Relaxed structures from a DFT study of Nb on In's site in InAl3As4 (P-43m)

They can include metastable forms and reference structures, such as a clean host or a free molecule. Learned potentials proposed many of the starting structures, and made any amorphous part.

A periodic cell (Al18As24In5Nb, charge +2), relaxed in r2SCAN with forces of up to 0.18 eV/Å left:
48
Lattice="-5.7807 -5.7807 5.7807 -5.7807 5.7807 5.7807 -5.7807 0 -11.5614" pbc="T T T"
Al -8.692 0.062 -8.645
As -7.291 1.521 -7.26
Al -8.636 -2.865 -5.831
In -5.783 -0.006 -5.76
Al -8.657 2.887 -5.723
As -10.108 -4.316 -4.327
As -7.291 -1.523 -4.274
As -10.047 1.488 -4.272
Al -11.606 -2.864 -2.864
Al -8.658 -0.015 -2.885
Al -2.919 -0.04 -2.912
Al -11.495 2.885 -2.877
Al -5.784 2.875 -2.884
As -7.287 -4.275 -1.521
As -10.038 -1.53 -1.52
As -4.298 -1.499 -1.505
As -13.044 1.521 -1.523
As -7.29 1.498 -1.503
As -10.05 4.291 -1.492
Al -8.67 -2.915 -0.003
In -11.531 -0.006 -0.022
In -5.804 -0.005 0.011
Al -8.668 2.881 -0.002
As -1.447 -1.442 1.448
As -10.052 -4.274 1.515
As -13.039 -1.494 1.497
As -7.298 -1.528 1.511
As -10.049 1.498 1.497
As -4.297 1.522 1.518
As -7.287 4.296 1.485
Al -5.736 -2.866 2.858
Al -14.42 -0.041 2.906
Al -8.68 -0.015 2.877
Al -11.559 2.874 2.875
Al -5.847 2.886 2.871
As -7.232 -4.32 4.324
As -10.044 -1.527 4.264
As -4.263 -1.496 4.262
As -7.293 1.488 4.266
In -11.552 -0.008 5.748
Al -8.684 2.884 5.719
Nb -5.782 -5.763 5.781
Al -8.701 -2.865 5.825
In -5.777 0.014 5.774
As -7.294 -1.488 7.292
As -10.052 1.518 7.259
Al -8.649 0.063 8.64
As -10.119 -1.439 10.11

A periodic cell (Al18As24In5Nb, atomic moments summing to 1.4 μB), relaxed in r2SCAN with forces of up to 0.14 eV/Å left:
48
Lattice="-5.7807 -5.7807 5.7807 -5.7807 5.7807 5.7807 -5.7807 0 -11.5614" pbc="T T T"
As -7.285 1.51 -7.285
Al -8.664 -2.884 -5.791
In -5.777 -0.001 -5.788
Al -8.67 2.894 -5.778
As -10.073 -4.291 -4.299
As -7.282 -1.503 -4.28
As -10.052 1.503 -4.278
Al -11.564 -2.885 -2.893
Al -8.666 -0.001 -2.894
Al -2.893 0.001 -2.895
Al -11.551 2.893 -2.894
Al -5.781 2.888 -2.891
As -7.283 -4.274 -1.508
As -10.048 -1.508 -1.511
As -4.277 -1.506 -1.513
As -13.061 1.511 -1.512
As -7.282 1.501 -1.503
As -10.047 4.278 -1.507
Al -8.669 -2.894 -0.003
In -11.558 -0.003 -0.011
In -5.775 -0.002 0.001
Al -8.669 2.889 -0.003
As -10.056 -4.273 1.501
As -13.059 -1.502 1.504
As -7.287 -1.505 1.501
As -1.488 -1.485 1.486
As -10.056 1.501 1.499
As -4.278 1.512 1.508
As -7.29 4.281 1.499
Al -5.777 -2.886 2.886
Al -14.446 0.001 2.888
Al -8.671 -0.001 2.887
Al -2.893 0.007 2.894
Al -11.56 2.888 2.883
Al -5.79 2.895 2.889
As -7.268 -4.291 4.295
As -10.055 -1.506 4.27
As -4.273 -1.503 4.272
As -7.289 1.503 4.273
Nb -5.782 -5.776 5.781
Al -8.675 -2.883 5.785
In -11.559 -0.002 5.776
In -5.779 0.006 5.776
Al -8.671 2.892 5.774
As -7.286 -1.498 7.283
As -10.057 1.509 7.28
Al -8.668 0.008 8.664
As -10.076 -1.482 10.075

A periodic cell (Al18As24In5Nb, charge -2, atomic moments summing to 2.1 μB), relaxed in r2SCAN:
48
Lattice="-5.7807 -5.7807 5.7807 -5.7807 5.7807 5.7807 -5.7807 0 -11.5614" pbc="T T T"
As -7.3 1.508 -7.296
Al -8.688 -2.928 -5.773
In -5.788 0.011 -5.805
Al -8.679 2.929 -5.807
As -10.052 -4.327 -4.283
As -7.29 -1.495 -4.291
As -10.061 1.529 -4.292
Al -11.542 -2.926 -2.916
Al -5.791 -2.881 -2.894
Al -14.437 -0.024 -2.896
Al -8.677 0.02 -2.911
Al -2.887 0.016 -2.893
Al -11.576 2.923 -2.905
As -7.273 -4.266 -1.488
As -10.047 -1.499 -1.518
As -4.277 -1.501 -1.519
As -13.06 1.498 -1.516
As -7.281 1.509 -1.508
As -10.045 4.277 -1.508
Al -8.664 -2.871 0.002
In -11.564 -0.006 -0.014
In -5.769 0.003 0.003
Al -8.672 2.891 -0.002
As -10.067 -4.265 1.484
As -13.061 -1.499 1.511
As -7.278 -1.491 1.512
As -1.526 -1.474 1.523
As -10.062 1.507 1.502
As -4.279 1.508 1.514
As -7.296 4.279 1.499
Al -11.553 -2.881 2.885
Al -5.789 -2.93 2.906
Al -14.451 0.016 2.887
Al -8.659 0.022 2.901
Al -2.902 -0.019 2.891
Al -5.768 2.93 2.906
As -7.28 -4.325 4.27
As -10.047 -1.5 4.277
As -4.281 -1.53 4.279
As -7.282 1.53 4.289
Al -8.648 -2.925 5.763
In -11.55 0.004 5.792
In -5.777 -0.018 5.773
Al -8.667 2.925 5.803
Nb -5.792 5.757 5.788
As -7.271 -1.526 7.272
As -10.04 1.498 7.287
As -10.047 -1.455 10.047

A periodic cell (Al18As24In5Nb, charge -1, atomic moments summing to 1.8 μB), relaxed in r2SCAN with forces of up to 0.11 eV/Å left:
48
Lattice="-5.7807 -5.7807 5.7807 -5.7807 5.7807 5.7807 -5.7807 0 -11.5614" pbc="T T T"
As -10.06 -1.511 -7.279
As -7.283 1.505 -7.301
Al -8.677 -2.904 -5.782
In -5.774 0.009 -5.796
Al -8.66 2.901 -5.802
As -10.073 -4.313 -4.33
As -7.283 -1.491 -4.291
As -10.053 1.52 -4.288
Al -11.548 -2.916 -2.926
Al -5.788 -2.88 -2.899
Al -14.433 0 -2.898
Al -8.669 0.012 -2.903
Al -2.888 0.022 -2.875
Al -11.568 2.903 -2.902
As -7.283 -4.268 -1.505
As -15.806 -1.471 -1.515
As -10.051 -1.504 -1.522
As -4.284 -1.503 -1.511
As -13.059 1.51 -1.512
As -7.281 1.51 -1.506
As -10.044 4.283 -1.518
Al -8.666 -2.874 -0.004
In -11.557 -0.001 -0.017
In -5.778 0.003 0.006
Al -8.671 2.898 -0.003
As -10.051 -4.266 1.498
As -13.055 -1.5 1.503
As -7.281 -1.502 1.511
As -1.554 -1.493 1.524
As -10.058 1.507 1.499
As -4.284 1.517 1.509
As -7.298 4.287 1.508
Al -11.553 -2.881 2.888
Al -5.786 -2.915 2.917
Al -14.45 0.021 2.87
Al -8.666 0.011 2.893
Al -2.909 0.005 2.893
Al -5.774 2.913 2.901
As -7.257 -4.314 4.319
As -10.05 -1.499 4.276
As -7.289 1.521 4.283
Al -8.657 -2.906 5.774
In -11.56 0 5.782
In -5.779 -0.004 5.775
Al -8.688 2.894 5.794
Nb -5.793 5.706 5.794
As -7.274 -1.508 7.272
As -10.06 1.497 7.296

A periodic cell (Al18As24In5Nb, charge +1, atomic moments summing to 0.7 μB), relaxed in r2SCAN with forces of up to 0.17 eV/Å left:
48
Lattice="-5.7807 -5.7807 5.7807 -5.7807 5.7807 5.7807 -5.7807 0 -11.5614" pbc="T T T"
Al -8.662 0.034 -8.674
As -7.268 1.507 -7.283
As -10.096 4.291 -7.233
Al -8.635 -2.865 -5.824
In -5.757 0 -5.778
Al -8.65 2.876 -5.759
As -10.082 -4.284 -4.346
As -7.273 -1.505 -4.29
As -10.039 1.487 -4.282
Al -11.576 -2.877 -2.889
Al -8.652 -0.01 -2.895
Al -2.889 -0.024 -2.895
Al -11.518 2.883 -2.898
Al -5.775 2.882 -2.891
As -7.289 -4.275 -1.535
As -10.036 -1.52 -1.523
As -4.283 -1.507 -1.513
As -13.051 1.513 -1.529
As -7.277 1.498 -1.508
As -10.043 4.28 -1.513
Al -8.662 -2.905 -0.011
In -11.54 -0.005 -0.029
In -5.781 -0.005 0.003
Al -8.663 2.885 -0.011
As -10.037 -4.273 1.512
As -13.041 -1.503 1.489
As -7.288 -1.518 1.499
As -10.049 1.499 1.487
As -4.281 1.516 1.509
As -7.284 4.284 1.488
Al -5.755 -2.88 2.869
Al -14.438 -0.025 2.873
Al -8.674 -0.01 2.872
Al -11.555 2.883 2.867
Al -5.814 2.887 2.877
As -4.256 -1.496 4.249
As -7.247 -4.286 4.329
As -10.052 -1.51 4.263
As -7.288 1.488 4.26
Al -8.68 2.872 5.74
Nb -5.779 -5.775 5.779
Al -8.692 -2.864 5.804
In -11.565 -0.004 5.751
In -5.772 0.005 5.767
As -7.242 4.285 7.222
As -7.29 -1.49 7.29
As -10.062 1.504 7.265
Al -8.67 0.031 8.655

A periodic cell (Al36As48In11Nb, charge +2), relaxed in r2SCAN:
96
Lattice="5.7807 11.5614 5.7807 5.7807 5.7807 -11.5614 -5.7807 11.5614 -5.7807" pbc="T T T"
As 1.434 18.791 -15.906
Al 0.055 14.437 -14.429
Al 2.911 17.298 -14.429
As 4.267 13.085 -13.073
As 4.26 18.858 -13.08
As 4.263 24.613 -13.077
As 1.501 15.849 -13.043
In 0.001 11.583 -11.552
In 5.779 11.6 -11.561
Al 2.883 20.227 -11.558
Nb 5.78 28.893 -11.559
Al 2.87 8.697 -11.502
Al 2.899 14.458 -11.548
In 0.001 17.363 -11.542
As 4.278 10.088 -10.059
As -1.502 15.848 -10.057
As 4.275 15.851 -10.052
As 4.279 21.613 -10.063
As 1.509 13.081 -10.047
As 7.29 13.082 -10.05
As 1.51 18.858 -10.043
As 7.298 18.858 -10.042
As 7.29 24.606 -10.05
Al 2.864 5.842 -8.65
Al -0.014 8.698 -8.654
Al 5.727 8.696 -8.654
Al 8.652 11.546 -8.688
Al -2.873 11.623 -8.695
Al 2.883 11.573 -8.659
Al 0.012 14.476 -8.671
Al 5.769 14.454 -8.677
Al 2.885 17.345 -8.663
Al 8.648 17.298 -8.692
Al 5.775 20.231 -8.665
Al 2.897 23.117 -8.684
As 4.267 7.3 -7.27
As 7.282 10.041 -7.298
As 1.503 10.067 -7.281
As -1.492 13.081 -7.292
As 4.267 13.084 -7.289
As 1.502 15.853 -7.27
As 7.261 15.852 -7.283
As 4.255 18.868 -7.286
As 1.504 21.633 -7.293
As 7.293 21.604 -7.275
As 4.274 24.644 -7.309
As 10.126 18.787 -7.214
Al 2.906 2.916 -5.793
In 0.008 5.802 -5.779
Al 2.888 8.696 -5.765
In 0.018 11.583 -5.778
In 5.781 11.577 -5.797
Al 8.648 14.44 -5.834
Al -2.875 14.477 -5.831
Al 2.888 14.462 -5.776
In -0.017 17.357 -5.779
In 5.751 17.36 -5.784
Al 2.868 20.244 -5.781
Al -2.87 8.657 -5.725
As 1.512 7.3 -4.269
As -1.484 10.069 -4.279
As 4.29 10.073 -4.278
As 1.516 13.078 -4.268
As 7.306 13.084 -4.282
As -1.519 15.823 -4.278
As 4.267 15.853 -4.275
As 10.112 15.901 -4.326
As 1.497 18.865 -4.253
As 7.256 18.861 -4.27
As 4.249 21.63 -4.269
Al 0.058 2.916 -2.908
Al -2.875 5.768 -2.873
Al 2.9 5.793 -2.895
Al 0.01 8.677 -2.881
Al 5.782 8.681 -2.891
Al 2.896 11.564 -2.894
Al 0.001 14.446 -2.895
Al 5.776 14.463 -2.91
Al 2.876 17.337 -2.881
Al -0.057 20.221 -2.911
As 1.501 4.307 -1.5
As 4.27 7.303 -1.511
As 1.508 10.069 -1.505
As 4.272 13.087 -1.523
As 1.497 15.832 -1.501
As 7.289 15.848 -1.529
As 4.251 18.864 -1.505
As 1.449 21.681 -1.448
Al 2.881 8.673 -0.009
In -0.002 11.563 -0.001
In 5.775 11.579 -0.029
Al 2.894 14.449 -0.003
In -0.005 17.335 -0.004
As 4.276 10.071 1.48
As 7.289 13.08 1.476
As 4.285 15.822 1.514

A periodic cell (Al36As48In11Nb, atomic moments summing to 1.4 μB), relaxed in r2SCAN:
96
Lattice="5.7807 11.5614 5.7807 5.7807 5.7807 -11.5614 -5.7807 11.5614 -5.7807" pbc="T T T"
Nb 0.001 17.335 -17.337
As 1.473 18.814 -15.866
Al -0.001 14.453 -14.45
As 4.266 13.072 -13.074
As 1.502 15.839 -13.063
As 4.269 18.854 -13.071
As 4.265 24.633 -13.074
Al 2.895 8.666 -11.558
In -0.001 11.572 -11.558
Al 2.89 14.453 -11.56
In -0.002 17.35 -11.562
Al 2.888 20.231 -11.559
As 4.278 10.06 -10.06
As -1.501 15.838 -10.059
As 4.278 15.837 -10.058
As 7.287 18.848 -10.052
As 4.281 21.617 -10.061
As 1.512 13.071 -10.049
As 7.29 13.067 -10.05
As 1.509 18.848 -10.049
As 7.291 24.63 -10.048
Al -0.003 8.673 -8.669
Al 5.779 8.668 -8.675
Al 2.89 11.554 -8.669
Al 0.001 14.453 -8.67
Al 5.782 14.452 -8.67
Al 2.89 17.334 -8.668
Al 8.674 17.341 -8.665
Al 0.002 20.232 -8.669
Al 5.782 20.231 -8.669
Al 2.892 23.114 -8.671
Al 8.671 23.114 -8.669
As 4.267 7.292 -7.292
As 1.501 10.057 -7.281
As 7.282 10.053 -7.284
As -1.513 13.074 -7.293
As 4.266 13.074 -7.294
As 1.502 15.837 -7.279
As 7.283 15.839 -7.283
As 4.266 18.854 -7.291
As 1.501 21.62 -7.281
As 7.284 21.614 -7.278
As 4.266 24.632 -7.291
Al 2.889 2.893 -5.78
In 0.001 5.79 -5.779
Al -2.892 8.673 -5.778
Al 2.89 8.672 -5.778
In -0.002 11.569 -5.781
In 5.778 11.569 -5.784
Al -2.897 14.447 -5.779
Al 2.89 14.451 -5.776
Al 8.672 14.455 -5.778
In -0.004 17.351 -5.781
In 5.78 17.35 -5.782
Al 2.886 20.233 -5.777
As 1.511 7.29 -4.268
As -1.502 10.059 -4.277
As 4.281 10.057 -4.278
As 1.51 13.067 -4.269
As 7.291 13.066 -4.272
As -1.505 15.835 -4.28
As 4.279 15.841 -4.278
As 10.089 15.868 -4.305
As 1.507 18.848 -4.267
As 7.285 18.852 -4.27
As 4.273 21.622 -4.277
Al 0.002 2.886 -2.884
Al 2.89 5.773 -2.889
Al 0 8.672 -2.889
Al -2.892 11.559 -2.891
Al 2.891 11.554 -2.89
Al 0 14.45 -2.891
Al 5.781 14.452 -2.892
Al -2.892 17.333 -2.89
Al 2.888 17.334 -2.886
Al 8.671 17.339 -2.893
Al 0 20.237 -2.886
Al 2.885 23.121 -2.888
As 1.502 4.278 -1.501
As 4.265 7.293 -1.512
As 1.503 10.056 -1.502
As 4.268 13.072 -1.513
As 1.499 15.835 -1.498
As 7.281 15.84 -1.505
As 4.267 18.851 -1.511
As 1.473 21.649 -1.47
In -0.002 5.79 -0.001
Al 2.889 8.671 0.004
In -0.002 11.563 -0.001
In 5.777 11.569 0
Al 2.889 14.449 0.004
In -0.002 17.352 0
As 4.276 10.059 1.503
As 7.288 13.07 1.506
As 4.281 15.833 1.505
As 4.311 13.031 4.312

A periodic cell (Al36As48In11Nb, charge -1, atomic moments summing to 1.8 μB), relaxed in r2SCAN:
96
Lattice="5.7807 11.5614 5.7807 5.7807 5.7807 -11.5614 -5.7807 11.5614 -5.7807" pbc="T T T"
Al 2.891 23.11 -14.447
As 1.504 15.834 -13.073
As 4.271 18.847 -13.069
As 4.263 24.636 -13.076
Al 2.882 14.452 -11.564
In 0 17.349 -11.578
Al 2.898 20.23 -11.559
In 5.78 23.144 -11.56
As 4.278 10.053 -10.058
As 1.506 13.066 -10.053
As 7.288 13.063 -10.053
As -1.5 15.839 -10.065
As 4.28 15.831 -10.061
As 1.508 18.847 -10.053
As 7.284 18.844 -10.051
As 4.283 21.621 -10.058
As 7.297 24.624 -10.043
Al 5.802 8.65 -8.696
Al 2.888 11.547 -8.677
Al -0.007 14.443 -8.671
Al 5.782 14.448 -8.666
Al 2.89 17.329 -8.672
Al 8.669 17.335 -8.666
Al 0.002 20.229 -8.668
Al 5.787 20.234 -8.668
Al 2.893 23.114 -8.66
Al 8.666 23.103 -8.669
Al 5.776 26.025 -8.692
As 4.266 7.291 -7.306
As 7.281 10.048 -7.281
As 1.496 10.056 -7.284
As -1.525 13.071 -7.292
As 4.266 13.063 -7.292
As 1.5 15.83 -7.284
As 7.283 15.83 -7.28
As 4.266 18.852 -7.295
As 10.012 18.878 -7.317
As 1.499 21.615 -7.274
As 7.274 21.621 -7.268
As 4.268 24.633 -7.29
Al -2.904 8.678 -5.776
Al 2.885 8.66 -5.786
In -0.012 11.567 -5.779
In 5.785 11.565 -5.779
Al -2.91 14.433 -5.754
Al 2.893 14.448 -5.776
Al 8.689 14.468 -5.756
In 0.003 17.346 -5.776
In 5.785 17.35 -5.783
Al 2.889 20.228 -5.77
Al 8.667 20.227 -5.777
In 5.758 23.126 -5.775
Al 2.889 25.996 -5.772
As 1.508 7.281 -4.27
As 4.276 10.048 -4.284
As -1.507 10.055 -4.275
As -4.299 13.009 -4.3
As 1.509 13.066 -4.269
As 7.295 13.066 -4.269
As -1.5 15.833 -4.276
As 4.283 15.835 -4.277
As 10.128 15.863 -4.317
As 1.508 18.845 -4.261
As 7.294 18.84 -4.265
As 4.274 21.607 -4.262
Al 2.887 5.764 -2.888
Al 0 8.673 -2.896
Al 2.89 11.547 -2.889
Al -2.908 11.56 -2.909
Al 0 14.449 -2.88
Al 5.786 14.447 -2.885
Al 2.898 17.333 -2.882
Al 8.692 17.304 -2.915
Al 0.023 20.249 -2.864
Al 5.781 20.213 -2.887
Al 2.868 23.084 -2.865
As 1.504 4.27 -1.5
As -1.514 7.29 -1.515
As 4.269 7.285 -1.51
As 1.503 10.051 -1.498
As 4.263 13.069 -1.509
As 1.502 15.839 -1.494
As 7.299 15.826 -1.504
As 4.272 18.844 -1.504
As 1.474 21.636 -1.425
In -0.005 5.781 -0.004
Al 2.895 8.669 0.007
In -0.002 11.575 -0.001
In 5.776 11.569 0.011
Al 2.887 14.449 0.011
In 5.785 17.336 -0.013
As 4.28 10.05 1.51
As 7.293 13.059 1.52
As 4.284 15.836 1.501
Al 5.777 14.445 2.894
Nb 5.728 11.627 5.722

A periodic cell (Al36As48In11Nb, charge +1, atomic moments summing to 0.7 μB), relaxed in r2SCAN:
96
Lattice="5.7807 11.5614 5.7807 5.7807 5.7807 -11.5614 -5.7807 11.5614 -5.7807" pbc="T T T"
Nb -0.001 17.335 -17.335
Al 2.887 17.315 -14.452
Al 2.898 11.545 -14.439
Al 0.027 14.44 -14.435
As 1.501 15.842 -13.054
As 4.261 24.62 -13.077
Al -2.88 14.46 -11.569
Al 2.894 14.453 -11.555
In -0.005 17.351 -11.552
Al 2.885 20.228 -11.559
In 5.778 23.126 -11.56
Al 2.877 8.684 -11.521
In -0.005 11.572 -11.549
As 4.275 10.076 -10.054
As 1.505 13.076 -10.051
As -1.506 15.838 -10.056
As 4.276 15.845 -10.058
As 4.279 21.611 -10.061
As 7.29 13.075 -10.049
As 1.507 18.849 -10.049
As 7.303 18.853 -10.033
As 7.295 24.616 -10.042
Al 2.887 5.807 -8.671
Al -0.012 8.68 -8.656
Al 5.749 8.68 -8.663
Al -2.895 11.588 -8.667
Al 2.883 11.566 -8.666
Al 0.005 14.463 -8.671
Al 5.775 14.454 -8.674
Al 2.888 17.339 -8.666
Al 8.673 17.317 -8.664
Al 5.778 20.231 -8.661
Al 2.894 23.111 -8.675
As 4.264 7.293 -7.282
As 7.28 10.044 -7.294
As 1.504 10.057 -7.285
As -1.503 13.074 -7.295
As 4.266 13.078 -7.292
As 1.502 15.844 -7.276
As 7.272 15.844 -7.282
As 4.259 18.86 -7.283
As 1.502 21.623 -7.284
As 7.286 21.608 -7.27
As 4.273 24.63 -7.298
As 10.117 18.82 -7.211
In 0.009 5.786 -5.779
Al 2.886 8.679 -5.773
In 0.008 11.571 -5.783
In 5.778 11.569 -5.793
Al 8.652 14.438 -5.806
Al -2.88 14.466 -5.81
Al 2.888 14.455 -5.776
In -0.009 17.354 -5.78
In 5.766 17.355 -5.778
Al 2.877 20.237 -5.772
Al -2.873 8.655 -5.745
As 1.509 7.291 -4.271
As -1.492 10.061 -4.276
As 4.283 10.062 -4.279
As -4.335 13.045 -4.341
As 1.511 13.069 -4.271
As 7.294 13.066 -4.275
As -1.511 15.829 -4.279
As 4.273 15.843 -4.274
As 10.107 15.861 -4.332
As 1.504 18.85 -4.257
As 7.271 18.855 -4.262
As 4.253 21.627 -4.26
Al 0.035 2.898 -2.895
Al 2.895 5.785 -2.893
Al 0.006 8.672 -2.884
Al 5.783 8.675 -2.89
Al 2.893 11.557 -2.891
Al 0.001 14.448 -2.893
Al 5.782 14.454 -2.9
Al 2.885 17.331 -2.879
Al -0.027 20.224 -2.898
As 1.505 4.294 -1.505
As -1.515 7.297 -1.513
As 4.269 7.299 -1.51
As 1.504 10.063 -1.501
As -1.525 13.072 -1.523
As 4.272 13.077 -1.516
As 1.499 15.83 -1.496
As 7.295 15.843 -1.522
As 4.264 18.848 -1.501
As 1.453 21.643 -1.436
In -0.003 5.803 -0.001
Al 2.886 8.673 0
In -0.001 11.569 0.001
In 5.779 11.574 -0.01
Al 2.895 14.447 0.004
As 4.278 10.063 1.497
As 7.295 13.074 1.497
As 4.286 15.823 1.513
Al 2.88 5.766 2.882

A periodic cell (Al18As24In5Nb, charge +2), relaxed in HSE06 with forces of up to 0.13 eV/Å left:
48
Lattice="-5.7807 -5.7807 5.7807 -5.7807 5.7807 5.7807 -5.7807 0 -11.5614" pbc="T T T"
Al -8.68 0.067 -8.659
As -7.296 1.524 -7.257
Nb -11.565 -5.757 -5.772
Al -8.648 -2.873 -5.836
In -5.785 -0.003 -5.755
Al -8.663 2.897 -5.721
As -10.126 -4.33 -4.342
As -7.3 -1.531 -4.278
As -10.049 1.489 -4.277
Al -11.613 -2.871 -2.873
Al -8.663 -0.016 -2.89
Al -2.906 -0.044 -2.905
Al -11.492 2.894 -2.887
Al -5.781 2.872 -2.882
As -7.296 -4.279 -1.531
As -10.041 -1.539 -1.526
As -4.301 -1.498 -1.508
As -13.041 1.528 -1.531
As -7.291 1.494 -1.505
As -10.053 4.293 -1.489
Al -8.669 -2.918 -0.002
In -11.531 -0.005 -0.028
In -5.803 -0.006 0.016
Al -8.67 2.878 -0.003
As -1.428 -1.427 1.428
As -10.044 -4.279 1.523
As -13.034 -1.494 1.498
As -7.295 -1.535 1.519
As -10.048 1.493 1.499
As -4.303 1.527 1.524
As -7.285 4.294 1.479
Al -5.729 -2.873 2.865
Al -14.432 -0.044 2.894
Al -8.677 -0.016 2.883
Al -11.561 2.872 2.873
Al -5.848 2.898 2.88
As -7.214 -4.333 4.34
As -10.038 -1.534 4.271
As -4.256 -1.487 4.254
As -7.288 1.489 4.269
In -11.55 -0.004 5.745
Al -8.676 2.893 5.715
Al -8.691 -2.873 5.833
In -5.776 0.008 5.775
As -7.3 -1.48 7.298
As -10.043 1.522 7.255
Al -8.66 0.065 8.653
As -10.141 -1.419 10.136

A periodic cell (Al18As24In5Nb, charge +1, net moment 1 μB), relaxed in HSE06:
48
Lattice="-5.7807 -5.7807 5.7807 -5.7807 5.7807 5.7807 -5.7807 0 -11.5614" pbc="T T T"
Al -8.654 0.031 -8.687
As -7.273 1.506 -7.282
As -10.116 4.304 -7.219
Al -8.645 -2.875 -5.826
In -5.759 -0.001 -5.775
Al -8.657 2.884 -5.763
As -10.1 -4.291 -4.355
As -7.282 -1.512 -4.294
As -10.039 1.49 -4.283
Al -11.583 -2.882 -2.895
Al -8.655 -0.01 -2.897
Al -2.88 -0.023 -2.887
Al -11.517 2.89 -2.904
Al -5.77 2.883 -2.89
As -7.299 -4.275 -1.541
As -10.042 -1.524 -1.527
As -4.283 -1.51 -1.514
As -13.045 1.515 -1.531
As -7.278 1.499 -1.511
As -10.043 4.283 -1.513
Al -8.663 -2.903 -0.01
In -11.541 -0.006 -0.027
In -5.781 -0.005 0.001
Al -8.663 2.886 -0.01
As -10.03 -4.277 1.517
As -13.043 -1.508 1.491
As -7.282 -1.522 1.503
As -10.048 1.499 1.489
As -4.284 1.517 1.512
As -7.282 4.286 1.489
Al -5.748 -2.885 2.872
Al -14.447 -0.023 2.863
Al -8.671 -0.011 2.873
Al -11.558 2.882 2.866
Al -5.814 2.892 2.884
As -4.252 -1.491 4.246
As -7.228 -4.294 4.336
As -10.043 -1.514 4.27
As -7.289 1.489 4.263
In -11.566 -0.001 5.747
Al -8.673 2.88 5.744
Nb -5.777 -5.765 5.779
Al -8.682 -2.876 5.806
In -5.772 0.003 5.768
As -7.221 4.299 7.205
As -7.296 -1.484 7.293
As -10.056 1.5 7.263
Al -8.676 0.03 8.669

A periodic cell (Al18As24In5Nb, net moment 2 μB), relaxed in HSE06:
48
Lattice="-5.7807 -5.7807 5.7807 -5.7807 5.7807 5.7807 -5.7807 0 -11.5614" pbc="T T T"
As -7.286 1.51 -7.287
Al -8.673 -2.891 -5.789
In -5.775 0 -5.79
Al -8.677 2.897 -5.785
As -10.084 -4.301 -4.309
As -7.284 -1.506 -4.286
As -10.052 1.506 -4.277
Al -11.564 -2.892 -2.902
Al -5.782 -2.891 -2.895
Al -8.669 -0.002 -2.896
Al -2.885 0.005 -2.888
Al -11.559 2.898 -2.901
As -7.289 -4.275 -1.509
As -10.056 -1.509 -1.513
As -4.271 -1.509 -1.512
As -13.061 1.51 -1.511
As -7.285 1.505 -1.51
As -10.049 4.276 -1.513
Al -8.669 -2.89 -0.002
In -11.56 -0.002 -0.005
In -5.774 -0.002 -0.005
Al -8.669 2.892 -0.002
As -10.052 -4.276 1.501
As -13.066 -1.507 1.504
As -7.28 -1.506 1.504
As -1.477 -1.473 1.473
As -10.054 1.505 1.503
As -4.28 1.51 1.507
As -7.288 4.279 1.504
Al -11.558 -2.891 2.887
Al -5.777 -2.893 2.894
Al -14.454 0.005 2.88
Al -8.67 -0.002 2.889
Al -2.887 0.004 2.886
Al -5.782 2.9 2.895
As -7.257 -4.301 4.305
As -10.052 -1.508 4.277
As -4.271 -1.499 4.271
As -7.287 1.506 4.271
Nb -5.782 -5.772 5.782
Al -8.666 -2.891 5.784
In -11.56 -0.001 5.779
In -5.778 0.004 5.777
Al -8.663 2.895 5.781
As -7.288 -1.496 7.284
As -10.056 1.508 7.282
Al -8.673 0.005 8.671
As -10.087 -1.469 10.087

A periodic cell (Al18As24In5Nb, charge -1, net moment 3 μB), relaxed in HSE06:
48
Lattice="-5.7807 -5.7807 5.7807 -5.7807 5.7807 5.7807 -5.7807 0 -11.5614" pbc="T T T"
As -10.058 -1.502 -7.282
As -7.277 1.506 -7.298
Al -8.69 -2.913 -5.781
In -5.771 0.004 -5.797
Al -8.67 2.904 -5.81
Nb -11.573 5.701 -5.766
As -10.083 -4.323 -4.336
As -7.291 -1.495 -4.297
As -10.054 1.522 -4.286
Al -11.549 -2.921 -2.94
Al -5.791 -2.874 -2.897
Al -14.442 0.003 -2.892
Al -8.673 0.01 -2.902
Al -2.881 0.029 -2.873
Al -11.577 2.905 -2.905
As -7.288 -4.266 -1.506
As -15.814 -1.462 -1.512
As -10.061 -1.509 -1.525
As -4.272 -1.506 -1.511
As -13.056 1.507 -1.507
As -7.282 1.516 -1.514
As -10.045 4.28 -1.524
Al -8.665 -2.866 -0.002
In -11.556 -0.004 -0.007
In -5.777 0.002 -0.003
Al -8.671 2.901 -0.003
As -10.05 -4.265 1.495
As -13.064 -1.507 1.503
As -7.268 -1.505 1.516
As -1.545 -1.483 1.522
As -10.057 1.514 1.506
As -4.284 1.512 1.504
As -7.296 4.28 1.515
Al -11.548 -2.875 2.887
Al -5.786 -2.925 2.93
Al -14.456 0.027 2.864
Al -8.664 0.008 2.892
Al -2.9 0.007 2.889
Al -5.763 2.913 2.904
As -7.248 -4.325 4.326
As -10.045 -1.498 4.286
As -7.288 1.522 4.279
Al -8.645 -2.914 5.772
In -11.566 -0.001 5.785
In -5.779 -0.002 5.776
Al -8.677 2.897 5.802
As -7.28 -1.499 7.275
As -10.063 1.498 7.291
